Computed values

## ordered Ga0.5Al0.5Sb in P-4m2, No. 115, barium substitutional on gallium, alloy with an ordered atomic arrangement
hybrid DFT (HSE06) results
distance between Ba and its nearest neighbor Sb in the 0 charge state: 3.20 Å
Δr(Ba) from the lattice site, q = 0: 1.11 Å
distance between Ba and its nearest neighbor Sb in the -1 charge state: 3.19 Å
Δr(Ba) from the lattice site, q = -1: 1.28 Å